formula  system  theory  N↑ − N↓ summed over all La atoms [electrons]  N↑ − N↓ summed over all Mn atoms [electrons]  N↑ − N↓ summed over all O atoms [electrons]
hexagonal lanthanum oxide  Mn at the La position, defect charge +2, total spin 1, approximate point group C3v  PBEsol on HSE06 geometries  0.03  1.60  0.37